Computed values

Compound & Space group & System & Method & Average volume per atom [Å3/atom] \\
\hline
Co$_2$Ag$_3$Al$_3$ & P4/mmm, tetragonal & at 2.5 GPa & MACE-MPA-0 (machine-learned potential) & 14 \\
La$_2$FeAlO$_6$ & C2/m, monoclinic & +2% biaxial strain in the (001) plane & r2SCAN & 12 \\